HSE06's form predicts that Mg3ZnO4 in I4/mmm has a Koopmans-compliant exact-exchange mixing parameter α of 41.5 % and a level of the hole's orbital when empty less that when filled, in HSE06 of -1.05 eV.